## adsorbed cyclo-CH<sub>2</sub>CH<sub>2</sub>CH<sub>2</sub>CHCH on the Si-terminated (210) surface of TiSi (indexed with b < c < a)
optB88-vdW//rev-vdW-DF2 results
remark: the same calculation in rev-vdW-DF2 missed its lab check
adsorption energy (negative if bound): -0.91 eV
formation energy (against CH4(g) and H2(g)): 3.90 eV

## bixbyite In<sub>2</sub>O<sub>3</sub>, cobalt at an interstitial site
DFT (r2SCAN) results
Bader charge of the Co atom (defect charge +4): 1.54 e
Bader charge of the Co atom (defect charge +3): 1.31 e
Bader charge of the Co atom (defect charge +2): 1.20 e
Bader charge of the Co atom (defect charge +1): 0.80 e

## unsupported (001) nanosheet comprising 6 cationic layers of t-Hf<sub>0.5</sub>Zr<sub>0.5</sub>O<sub>2</sub> (P42/nmc), 2 HF adsorbed on each side of the slab per 26 Å² cell, Hf and Zr on alternating planes, indexed to a 3.6 × 3.6 × 5.2 Å bulk cell
r2SCAN+rVV10 results
remark: not checked against measurements; it may have no barrier to the lower form; only metastable
change from the bulk in the spacing between cation layers 1 and 2 (counted from the surface, mean of both faces): 7.3 %
change from the bulk in the spacing between cation layers 2 and 3 (counted from the surface, mean of both faces): -1.1 %
change from the bulk in the spacing between cation layers 3 and 4 (counted from the surface, mean of both faces): -0.8 %

## otherwise H-passivated Si(110) surface, reaction SiCl3* + H* → SiCl2* + HCl(g) (elimination from an adsorbed fragment; the group's Cl leaves with the other site's H, and its Si atom bonds to that site) at two bonded surface atoms (Si-SiCl3 and Si-H), A<sub>cell</sub> = 1.25 nm²
r2SCAN+rVV10 results
length of the new Si-Si bond in the product: 2.34 Å

## the reaction Ru(EtCp)(dmpd)* → Ru(CH3C(CH2)CHC(CH2)CH2)(EtCp)* + H* on Ru(10-15), dmpd: 2,4-dimethylpentadienyl
optB88-vdW//rev-vdW-DF2 results
remark: the same calculation in rev-vdW-DF2 missed its lab check; the barrier may be far too high, as the path may not begin at the reactant's lowest pose
activation barrier from the adsorbed reactant: 1.20 eV
energy of the transition state relative to the gas-phase reactant: -2.97 eV

## baddeleyite (ZrO<sub>2</sub>), oxygen vacancy, O site surrounded by 4 Zr atoms averaging 2.21 Å away, m<sub>tot</sub>(q = +1) = 1 μB, m<sub>tot</sub>(q = 0) = 0 μB, q = +1 not in its ground-state configuration
hybrid DFT (HSE06) results
mass-weighted displacement ΔQ between the charge states (+1/0): 2.06 amu^½ Å
largest displacement of an atom between the charge states (+1/0): 0.10 Å

## nickel silicide (Ni<sub>2</sub>Si) (space group No. 62), 0.2 at% Ni above stoichiometry
r2SCAN + dilute-defect thermodynamics results
remark: this method missed its lab check on diffusion in compounds
effective activation energy at 300 °C of diffusion by the Ni vacancy, formation plus migration (along a): 2.54 eV
effective activation energy at 300 °C of diffusion by the Si antisite-vacancy pair, formation plus migration (along a): 5.67 eV
effective activation energy at 300 °C of diffusion by the Ni interstitial, formation plus migration (along a): 3.32 eV
effective activation energy at 300 °C of diffusion by the Si interstitial, formation plus migration (along a): 5.80 eV

## a-In–Ga–Zn–O with cation ratio In:Ga:Zn = 5:1:3, Zn atom (with a share of the trapped electrons; neighbours O at 1.89, 2.01 and 2.03 Å; nearest metal In at 2.64 Å; 3.81 Å from the defect) at interstitial H (charge -1; as a hydroxyl; nearest metals Ga at 2.4 Å, Ga at 2.5 Å, In at 2.6 Å, Zn at 3.0 Å and In at 3.1 Å)
DFT (r2SCAN) results
remark: not checked against measurements; a learned potential made the glass; it may ionize in a larger cell; metals trap two of the electrons, and in HSE06 such forms are almost never as stable as charge +1; includes a lasting rearrangement of the glass; without the cell's charged background, about 0.2 eV higher per unit of positive charge; with the core hole its sign may differ
initial-state Zn 1s binding-energy shift (relative to its element's mean in the defect-free film): 0.66 eV
initial-state Zn 1s binding-energy shift (relative to the same atom without the defect): 0.50 eV